{"compound": "Lu2PbF2", "space_group": "R-3m", "method": "HSE06+D3(BJ)", "electronic density of states near the Fermi level (within about 0.2 eV) [states/eV per atom]": 0.441}
{"compound": "monoclinic ZrSe3", "space_group": "P21/m, #11", "system": "under biaxial strain of +3% in the (001) plane", "method": "GFN1-xTB (tight binding)", "remark": "without LO-TO splitting", "top zone-centre optical mode [cm-1]": 260, "observed": "unstrained ZrSe3 (ZrSe3 type, P21/m): highest zone-centre phonon 302 cm⁻¹ (Ag mode, Se-Se pair stretch, Raman)"}